Computed values

1. an O vacancy in amorphous Ga-Zn oxide (Ga:Zn = 5:1), 32 sampled sites that can trap electrons, Fermi level at the conduction band minimum: DD-PBE0 (remark: a learned potential made the glass; not checked against measurements) share of sites most stable in charge state 0 100 %